Relaxed structures from a DFT study of the reaction O-H* + SiCl4 → O-SiCl3* + HCl (first ligand exchange) on hydroxylated β-Ga2O3(010), with 5.8 terminal OH and 5.8 bridging OH per nm²

They can include metastable forms, forms that only their symmetry keeps from distorting, and reference structures, such as a clean host or a free molecule. Many lattices were held, and may come from another functional. Learned potentials proposed many of the starting structures, and made any amorphous part.

A slab (3 Cl, 48 Ga, 31 H, 88 O and 1 Si atoms), relaxed in r2SCAN+rVV10 with the first 64 atoms held:
171
Lattice="11.595 0 0 -2.9132 11.8541 0 0 0 30" pbc="T T F"
H 0.086 2.013 6
H 5.876 2.017 6.003
H 3.481 5.823 6.08
H 9.279 5.826 6.08
H 0.776 6.104 6.14
H 6.575 6.106 6.142
H 3.143 9.469 6.338
H 8.938 9.467 6.337
O 2.661 6.245 6.365
O 8.458 6.245 6.366
O -0.102 5.953 6.536
O 5.697 5.956 6.537
O 2.764 10.25 6.752
O 8.56 10.249 6.75
O -0.211 1.915 6.909
O 5.583 1.913 6.912
H -0.789 7.461 7.335
H 5.008 7.463 7.335
H 4.661 0.448 7.402
H 10.461 0.448 7.402
H -1.98 11.414 7.382
H 3.818 11.414 7.382
H 4.384 3.201 7.571
H 10.173 3.206 7.567
Ga 0.117 4.928 8.009
Ga 5.914 4.929 8.009
Ga 2.827 6.977 7.999
Ga 8.624 6.977 8
O 1.466 0.061 8.066
O 7.263 0.061 8.067
O -1.32 7.886 8.054
O 4.477 7.888 8.054
O 1.3 11.826 8.139
O 7.098 11.827 8.137
O 1.547 3.789 8.156
O 7.344 3.789 8.156
O 4.306 3.982 8.152
O 10.102 3.982 8.155
O 1.374 8.075 8.207
O 7.172 8.075 8.207
Ga 1.709 9.922 8.244
Ga 7.506 9.922 8.243
Ga 1.116 1.959 8.26
Ga 6.912 1.959 8.261
Ga 2.921 4.041 9.534
Ga 8.717 4.042 9.535
Ga 4.236 1.048 9.645
Ga 10.034 1.049 9.644
O 2.686 2.036 9.598
O 8.483 2.036 9.598
O 0.06 5.902 9.586
O 5.857 5.903 9.587
O 2.857 5.961 9.554
O 8.654 5.961 9.555
Ga -0.029 7.827 9.558
Ga 5.768 7.827 9.558
O 0.17 9.835 9.603
O 5.967 9.835 9.604
Ga -1.381 10.825 9.586
Ga 4.416 10.825 9.586
O 2.834 9.941 9.747
O 8.632 9.941 9.747
O 0.026 1.931 9.768
O 5.823 1.93 9.769
O -1.293 7.893 11.045
O 4.503 7.886 11.05
O 1.547 3.851 11.142
O 7.342 3.85 11.137
O 4.151 3.975 11.06
O 9.949 3.97 11.054
Ga -0.035 4.838 11.077
Ga 5.763 4.844 11.085
Ga 2.895 7.001 11.077
Ga 8.698 7.006 11.077
O 1.326 8.014 11.143
O 7.124 8.01 11.145
O 4.277 0.049 11.196
O 10.074 0.047 11.196
Ga 1.328 1.874 11.229
Ga 7.124 1.872 11.223
Ga 1.549 9.992 11.218
Ga 7.35 9.99 11.22
O -1.404 11.816 11.163
O 4.395 11.816 11.16
Ga 2.99 4.041 12.587
Ga 8.782 4.044 12.575
O 0.049 5.905 12.582
O 5.844 5.897 12.604
O 2.82 5.964 12.605
O 8.617 5.963 12.599
Ga -0.13 7.825 12.579
Ga 5.672 7.815 12.577
Ga 4.351 1.061 12.748
Ga 10.157 1.063 12.745
O 2.773 2.06 12.672
O 8.571 2.055 12.666
O 0.093 9.811 12.659
O 5.898 9.792 12.66
Ga -1.48 10.819 12.728
Ga 4.323 10.802 12.712
O 0.176 1.932 12.761
O 5.964 1.939 12.756
O 2.708 9.927 12.755
O 8.506 9.932 12.761
O 4.292 3.994 14.043
O 10.093 4.001 14.019
O -1.423 7.865 14.034
Ga 0.085 4.894 14.108
Ga 5.882 4.88 14.136
Ga 2.788 6.991 14.133
O 4.387 7.861 14.054
Ga 7.222 1.887 14.245
O 1.645 3.912 14.199
O 7.453 3.915 14.17
Ga 8.602 6.951 14.153
O 7.041 7.938 14.188
O 1.223 7.956 14.163
Ga 1.435 9.972 14.246
O 4.277 0.046 14.284
O 10.076 0.036 14.275
Ga 1.425 1.895 14.283
Ga 7.249 9.965 14.254
O -1.436 11.826 14.288
O 4.389 11.812 14.258
Ga 9.003 4 15.536
Ga 5.532 7.839 15.538
Ga 3.207 4.002 15.567
O 0.089 5.957 15.635
Ga -0.315 7.855 15.557
O 0.048 9.699 15.622
O 5.847 9.694 15.62
O 0.037 1.973 15.679
O 5.891 1.992 15.699
O 2.81 2.159 15.653
O 8.578 2.164 15.655
O 2.805 5.925 15.668
O 5.866 5.937 15.673
O 8.638 5.892 15.702
O 2.744 9.861 15.735
Ga 10.018 1.031 15.847
O 8.539 9.889 15.772
Ga -1.402 10.81 15.848
Ga 4.38 10.79 15.816
Ga 4.261 1.051 15.864
H -0.037 2.761 16.254
H 5.361 5.427 16.376
H -0.371 5.464 16.36
H 3.312 6.381 16.373
H 9.171 6.412 16.385
H 6.431 1.814 16.489
H 2.208 10.21 16.484
H 7.998 10.294 16.494
O 10.335 4.047 16.891
O 4.389 4.2 16.998
O -1.397 7.514 17.037
O 4.449 7.663 17.083
O 4.454 11.791 17.327
O 7.306 11.84 17.312
O 1.544 11.852 17.324
H -1.801 8.289 17.441
O -1.233 11.548 17.483
H 0.663 11.721 17.722
H 6.436 11.693 17.722
H 0.858 0.112 17.771
H 10.035 4.035 17.805
H 3.612 11.722 17.804
H 4.008 4.415 17.856
Si 4.578 8.001 18.626
Cl 6.358 8.903 19.044
Cl 3.057 9.202 19.243
Cl 4.473 6.288 19.742

A slab (3 Cl, 48 Ga, 31 H, 88 O and 1 Si atoms), relaxed in r2SCAN+rVV10 with the first 64 atoms held:
171
Lattice="11.595 0 0 -2.9132 11.8541 0 0 0 30" pbc="T T F"
H 0.086 2.013 6
H 5.876 2.017 6.003
H 3.481 5.823 6.08
H 9.279 5.826 6.08
H 0.776 6.104 6.14
H 6.575 6.106 6.142
H 3.143 9.469 6.338
H 8.938 9.467 6.337
O 2.661 6.245 6.365
O 8.458 6.245 6.366
O -0.102 5.953 6.536
O 5.697 5.956 6.537
O 2.764 10.25 6.752
O 8.56 10.249 6.75
O -0.211 1.915 6.909
O 5.583 1.913 6.912
H -0.789 7.461 7.335
H 5.008 7.463 7.335
H 4.661 0.448 7.402
H 10.461 0.448 7.402
H -1.98 11.414 7.382
H 3.818 11.414 7.382
H 4.384 3.201 7.571
H 10.173 3.206 7.567
Ga 0.117 4.928 8.009
Ga 5.914 4.929 8.009
Ga 2.827 6.977 7.999
Ga 8.624 6.977 8
O 1.466 0.061 8.066
O 7.263 0.061 8.067
O -1.32 7.886 8.054
O 4.477 7.888 8.054
O 1.3 11.826 8.139
O 7.098 11.827 8.137
O 1.547 3.789 8.156
O 7.344 3.789 8.156
O 4.306 3.982 8.152
O 10.102 3.982 8.155
O 1.374 8.075 8.207
O 7.172 8.075 8.207
Ga 1.709 9.922 8.244
Ga 7.506 9.922 8.243
Ga 1.116 1.959 8.26
Ga 6.912 1.959 8.261
Ga 2.921 4.041 9.534
Ga 8.717 4.042 9.535
Ga 4.236 1.048 9.645
Ga 10.034 1.049 9.644
O 2.686 2.036 9.598
O 8.483 2.036 9.598
O 0.06 5.902 9.586
O 5.857 5.903 9.587
O 2.857 5.961 9.554
O 8.654 5.961 9.555
Ga -0.029 7.827 9.558
Ga 5.768 7.827 9.558
O 0.17 9.835 9.603
O 5.967 9.835 9.604
Ga -1.381 10.825 9.586
Ga 4.416 10.825 9.586
O 2.834 9.941 9.747
O 8.632 9.941 9.747
O 0.026 1.931 9.768
O 5.823 1.93 9.769
O -1.29 7.884 11.049
O 4.505 7.892 11.046
O 7.344 3.849 11.141
O 1.546 3.851 11.136
O 4.151 3.972 11.055
O 9.951 3.972 11.06
Ga -0.034 4.846 11.087
Ga 5.763 4.838 11.077
Ga 2.902 7.003 11.08
Ga 8.696 7.003 11.077
O 1.328 8.009 11.148
O 7.125 8.014 11.143
O 4.276 0.047 11.196
O 10.074 0.049 11.195
Ga 1.324 1.874 11.222
Ga 7.123 1.872 11.23
Ga 1.554 9.989 11.224
Ga 7.347 9.991 11.218
O -1.403 11.818 11.159
O 4.393 11.815 11.164
Ga 2.983 4.046 12.576
Ga 8.788 4.038 12.583
O 0.042 5.892 12.61
O 5.845 5.904 12.582
O 2.817 5.964 12.605
O 8.617 5.956 12.598
Ga -0.12 7.815 12.582
Ga 5.669 7.825 12.58
Ga 4.356 1.062 12.746
Ga 10.147 1.061 12.745
O 2.772 2.057 12.667
O 8.568 2.059 12.673
O 0.103 9.798 12.661
O 5.892 9.811 12.659
Ga -1.473 10.803 12.711
Ga 4.318 10.817 12.728
O 0.162 1.946 12.755
O 5.97 1.93 12.762
O 2.709 9.933 12.766
O 8.505 9.934 12.755
O 4.292 3.996 14.021
O -1.412 7.872 14.031
O 4.376 7.858 14.036
O 10.08 3.981 14.056
Ga 0.073 4.867 14.139
Ga 5.874 4.897 14.109
Ga 8.595 6.983 14.128
Ga 1.421 1.897 14.244
O 1.651 3.914 14.173
O 7.43 3.906 14.197
Ga 2.796 6.956 14.16
O 1.237 7.946 14.199
O 7.028 7.955 14.161
Ga 7.239 9.967 14.247
O 4.272 0.037 14.277
O 10.077 0.047 14.282
Ga 7.214 1.891 14.284
Ga 1.449 9.962 14.263
O -1.418 11.824 14.255
O 4.364 11.827 14.286
Ga 3.208 4.001 15.544
Ga 8.956 4.018 15.553
O 5.902 5.959 15.634
Ga -0.312 7.854 15.559
Ga 5.49 7.852 15.555
O 0.041 9.706 15.632
O 5.845 9.696 15.613
O 0.085 2.009 15.713
O 5.835 1.963 15.689
O 2.772 2.165 15.664
O 8.602 2.164 15.658
O 0.089 5.939 15.663
O 2.848 5.89 15.706
O 8.64 5.92 15.653
Ga 4.215 1.031 15.848
O 2.739 9.909 15.785
O 8.538 9.875 15.76
Ga -1.419 10.807 15.81
Ga 4.4 10.812 15.846
Ga 10.05 1.056 15.856
H 5.753 2.761 16.252
H -0.369 5.507 16.413
H 5.464 5.463 16.37
H 3.382 6.41 16.388
H 9.14 6.427 16.362
H 0.635 1.817 16.494
H 2.199 10.332 16.5
H 7.991 10.319 16.461
O 4.555 4.04 16.882
O -1.392 7.507 17.034
O 4.407 7.516 17.035
O 10.02 4.16 17.109
O 1.488 11.836 17.312
O 7.371 11.798 17.276
H 4.01 8.293 17.441
O -1.353 11.763 17.352
H -1.775 8.27 17.478
O 4.624 11.551 17.474
H 0.616 11.705 17.722
H 6.498 11.682 17.7
H 6.769 0.204 17.765
H 4.29 4.001 17.806
H -2.227 11.766 17.775
Si 9.572 4.215 18.635
Cl 7.717 5.071 18.799
Cl 9.447 2.36 19.459
Cl -0.688 5.295 19.717

A slab (3 Cl, 48 Ga, 31 H, 88 O and 1 Si atoms), relaxed in r2SCAN+rVV10 with the first 64 atoms held:
171
Lattice="11.595 0 0 -2.9132 11.8541 0 0 0 30" pbc="T T F"
H 0.086 2.013 6
H 5.876 2.017 6.003
H 3.481 5.823 6.08
H 9.279 5.826 6.08
H 0.776 6.104 6.14
H 6.575 6.106 6.142
H 3.143 9.469 6.338
H 8.938 9.467 6.337
O 2.661 6.245 6.366
O 8.458 6.245 6.366
O -0.102 5.953 6.536
O 5.697 5.956 6.538
O 8.56 10.249 6.75
O 2.764 10.25 6.752
O -0.211 1.915 6.909
O 5.583 1.913 6.912
H -0.789 7.461 7.334
H 5.008 7.463 7.335
H 4.661 0.448 7.402
H 10.461 0.448 7.402
H -1.98 11.414 7.382
H 3.818 11.414 7.382
H 4.384 3.201 7.571
H 10.173 3.206 7.567
Ga 0.117 4.928 8.009
Ga 5.914 4.929 8.009
Ga 2.827 6.977 7.999
Ga 8.624 6.977 8
O 1.466 0.061 8.066
O 7.262 0.062 8.067
O -1.32 7.886 8.054
O 4.476 7.888 8.054
O 1.3 11.826 8.138
O 7.098 11.827 8.137
O 1.547 3.789 8.156
O 7.344 3.789 8.156
O 4.306 3.982 8.152
O 10.102 3.982 8.155
O 1.374 8.075 8.206
O 7.172 8.075 8.206
Ga 1.709 9.922 8.244
Ga 7.506 9.922 8.244
Ga 1.116 1.959 8.26
Ga 6.912 1.959 8.261
Ga 2.921 4.041 9.534
Ga 8.717 4.042 9.535
Ga 4.236 1.048 9.644
Ga 10.034 1.049 9.644
O 2.686 2.036 9.598
O 8.483 2.036 9.598
O 0.06 5.902 9.586
O 5.857 5.903 9.587
O 2.857 5.961 9.554
O 8.654 5.961 9.554
Ga -0.03 7.827 9.558
Ga 5.768 7.827 9.558
O 0.17 9.834 9.603
O 5.967 9.835 9.604
Ga -1.381 10.825 9.586
Ga 4.416 10.825 9.586
O 2.834 9.941 9.747
O 8.632 9.941 9.747
O 0.026 1.931 9.768
O 5.823 1.93 9.769
O -1.292 7.883 11.049
O 4.504 7.892 11.046
O 1.545 3.85 11.136
O 7.343 3.849 11.141
O 4.15 3.97 11.056
O 9.949 3.973 11.06
Ga -0.035 4.844 11.085
Ga 5.761 4.838 11.077
Ga 2.901 7.004 11.079
Ga 8.695 7.001 11.08
O 1.328 8.01 11.147
O 7.124 8.013 11.144
O 4.276 0.048 11.196
O 10.074 0.048 11.194
Ga 1.325 1.873 11.222
Ga 7.124 1.872 11.229
Ga 1.553 9.99 11.223
Ga 7.347 9.99 11.218
O -1.403 11.816 11.161
O 4.395 11.815 11.164
Ga 2.981 4.046 12.577
Ga 8.784 4.04 12.583
O 0.044 5.893 12.605
O 5.843 5.903 12.583
O 2.819 5.964 12.604
O 8.613 5.959 12.604
Ga -0.123 7.815 12.581
Ga 5.669 7.823 12.58
Ga 4.356 1.062 12.746
Ga 10.147 1.064 12.741
O 2.771 2.055 12.668
O 8.567 2.061 12.674
O 0.102 9.798 12.66
O 5.894 9.808 12.661
Ga -1.473 10.804 12.716
Ga 4.321 10.817 12.729
O 0.162 1.945 12.753
O 5.97 1.932 12.76
O 2.71 9.936 12.764
O 8.505 9.933 12.756
O 4.289 3.994 14.024
O -1.414 7.866 14.032
O 4.378 7.858 14.037
O 10.074 3.997 14.051
Ga 0.075 4.869 14.133
Ga 5.87 4.896 14.109
Ga 8.595 6.973 14.144
Ga 1.423 1.893 14.244
O 1.652 3.916 14.171
O 7.428 3.909 14.196
Ga 2.797 6.957 14.158
O 1.239 7.947 14.191
O 7.031 7.949 14.171
Ga 7.241 9.963 14.248
O 4.271 0.04 14.278
O 10.073 0.044 14.275
Ga 7.21 1.895 14.284
Ga 1.45 9.965 14.258
O -1.423 11.823 14.263
O 4.366 11.829 14.286
Ga 3.203 4.001 15.547
Ga 8.963 4.016 15.557
O 5.896 5.953 15.639
Ga -0.302 7.859 15.552
Ga 5.492 7.852 15.556
O 0.046 9.708 15.621
O 5.847 9.699 15.616
O 0.054 2.027 15.665
O 5.826 1.968 15.683
O 2.763 2.165 15.67
O 8.597 2.171 15.659
O 0.095 5.944 15.654
O 2.848 5.893 15.705
O 8.638 5.913 15.683
Ga 10.04 1.049 15.842
O 2.741 9.904 15.78
O 8.539 9.88 15.759
Ga -1.413 10.809 15.825
Ga 4.399 10.811 15.846
Ga 4.207 1.031 15.853
H 5.762 2.752 16.264
H -0.384 5.511 16.391
H 5.439 5.46 16.366
H 3.383 6.411 16.387
H 9.158 6.417 16.382
H 0.542 2.046 16.505
H 2.202 10.329 16.494
H 7.997 10.307 16.47
O 4.538 4.043 16.896
O -1.376 7.519 17.031
O 4.412 7.517 17.038
O 10.07 4.187 17.081
O 1.506 11.837 17.313
O 7.377 11.846 17.295
H 4.011 8.295 17.439
O -1.303 11.669 17.41
H -1.75 8.29 17.469
O 4.609 11.558 17.471
H 0.637 11.697 17.729
H 6.507 11.726 17.723
H 6.729 0.174 17.76
H 4.241 4.039 17.811
H -2.186 11.823 17.781
Si 10.241 3.79 18.605
Cl 0.475 2.874 18.844
Cl 8.794 2.504 19.223
Cl 10.23 5.411 19.821

A slab (3 Cl, 48 Ga, 31 H, 88 O and 1 Si atoms), relaxed in r2SCAN+rVV10 with the first 64 atoms held:
171
Lattice="11.595 0 0 -2.9132 11.8541 0 0 0 30" pbc="T T F"
H 0.086 2.013 6
H 5.876 2.017 6.003
H 3.481 5.823 6.08
H 9.279 5.826 6.08
H 0.776 6.104 6.14
H 6.575 6.106 6.142
H 3.143 9.469 6.338
H 8.938 9.467 6.337
O 2.661 6.245 6.365
O 8.458 6.245 6.366
O -0.102 5.953 6.536
O 5.697 5.956 6.537
O 2.764 10.25 6.752
O 8.56 10.249 6.75
O -0.211 1.915 6.909
O 5.583 1.913 6.912
H -0.789 7.461 7.335
H 5.008 7.463 7.335
H 4.661 0.448 7.402
H 10.461 0.448 7.402
H -1.98 11.414 7.382
H 3.818 11.414 7.382
H 4.384 3.201 7.571
H 10.173 3.206 7.567
Ga 0.117 4.928 8.009
Ga 5.914 4.929 8.009
Ga 2.827 6.977 7.999
Ga 8.624 6.977 8
O 1.466 0.061 8.066
O 7.263 0.061 8.067
O -1.32 7.886 8.054
O 4.477 7.888 8.054
O 1.3 11.826 8.139
O 7.098 11.827 8.137
O 1.547 3.789 8.156
O 7.344 3.789 8.156
O 4.306 3.982 8.152
O 10.102 3.982 8.155
O 1.374 8.075 8.207
O 7.172 8.075 8.207
Ga 1.709 9.922 8.244
Ga 7.506 9.922 8.243
Ga 1.116 1.959 8.26
Ga 6.912 1.959 8.261
Ga 2.921 4.041 9.534
Ga 8.717 4.042 9.535
Ga 4.236 1.048 9.645
Ga 10.034 1.049 9.644
O 2.686 2.036 9.598
O 8.483 2.036 9.598
O 0.06 5.902 9.586
O 5.857 5.903 9.587
O 2.857 5.961 9.554
O 8.654 5.961 9.555
Ga -0.029 7.827 9.558
Ga 5.768 7.827 9.558
O 0.17 9.835 9.603
O 5.967 9.835 9.604
Ga -1.381 10.825 9.586
Ga 4.416 10.825 9.586
O 2.834 9.941 9.747
O 8.632 9.941 9.747
O 0.026 1.931 9.768
O 5.823 1.93 9.769
O -1.292 7.884 11.047
O 4.508 7.89 11.048
O 7.344 3.85 11.141
O 1.544 3.851 11.138
O 4.15 3.973 11.059
O 9.946 3.972 11.065
Ga -0.038 4.841 11.082
Ga 5.764 4.837 11.078
Ga 2.901 7.008 11.073
Ga 8.698 6.996 11.085
O 1.328 8.012 11.142
O 7.127 8.009 11.145
O 10.075 0.046 11.194
O 4.274 0.051 11.197
Ga 1.323 1.875 11.222
Ga 7.125 1.875 11.228
Ga 1.552 9.992 11.221
Ga 7.35 9.988 11.219
O -1.405 11.82 11.159
O 4.397 11.817 11.164
Ga 2.98 4.049 12.579
Ga 8.785 4.037 12.597
O 0.037 5.893 12.597
O 5.842 5.897 12.587
O 2.807 5.966 12.597
O 8.612 5.953 12.61
Ga -0.119 7.816 12.577
Ga 5.68 7.817 12.578
Ga 4.354 1.07 12.744
Ga 10.146 1.057 12.745
O 2.769 2.065 12.669
O 8.569 2.06 12.67
O 0.099 9.801 12.652
O 5.896 9.801 12.663
Ga -1.475 10.803 12.709
Ga 4.324 10.814 12.725
O 5.967 1.943 12.759
O 0.157 1.95 12.753
O 2.714 9.935 12.756
O 8.507 9.925 12.756
O 4.267 4.03 14.042
O -1.416 7.846 14.025
O 4.384 7.845 14.033
O 10.078 3.995 14.074
Ga 0.061 4.886 14.136
Ga 5.873 4.891 14.117
Ga 2.793 6.976 14.132
Ga 1.413 1.895 14.243
O 1.636 3.922 14.192
O 7.432 3.91 14.205
Ga 8.594 6.948 14.162
O 7.037 7.939 14.18
O 1.247 7.979 14.171
O -1.421 11.826 14.249
O 4.279 0.04 14.271
O 10.077 0.034 14.276
Ga 7.215 1.894 14.277
Ga 1.452 9.97 14.251
Ga 7.245 9.956 14.251
O 4.362 11.824 14.282
Ga -0.334 7.885 15.55
O 2.771 2.149 15.645
O 8.599 2.144 15.628
Ga 3.172 3.991 15.56
Ga 8.985 3.994 15.6
O 0.135 5.982 15.649
Ga 5.49 7.844 15.556
O 0.036 9.726 15.613
O 5.839 9.686 15.614
O 0.073 1.993 15.705
O 5.824 1.978 15.676
O 2.773 5.924 15.721
O 8.688 5.89 15.699
O 5.9 5.95 15.651
Ga 4.215 1.029 15.845
O 2.736 9.903 15.78
O 8.538 9.882 15.771
Ga -1.422 10.829 15.817
Ga 4.396 10.809 15.842
Ga 10.042 1.04 15.853
H 1.037 5.888 16.024
H 5.773 2.753 16.266
H 5.431 5.457 16.371
H 9.227 6.395 16.39
H 3.346 6.452 16.386
H 0.624 1.85 16.495
H 2.197 10.329 16.494
H 7.986 10.333 16.466
O 4.502 4.07 16.899
O 4.36 7.5 17.009
O -1.41 7.562 17.02
O 9.875 3.98 17.222
H -1.891 8.333 17.339
O 1.502 11.836 17.308
O 7.348 11.778 17.269
H 3.956 8.276 17.411
O -1.347 11.776 17.36
O 4.598 11.551 17.471
H 0.635 11.717 17.733
H 6.48 11.674 17.705
H 6.711 0.145 17.773
H 4.196 4.082 17.812
H -2.216 11.789 17.792
Cl 1.189 4.093 18.095
Si -0.856 4.012 18.522
Cl 10.527 2.31 19.618
Cl -1.235 5.588 19.736
